First-principles data

formula; symmetry; theory; formation enthalpy [eV per atom]
orthorhombic NbO(PO4); Pnma; r2SCAN; -2.69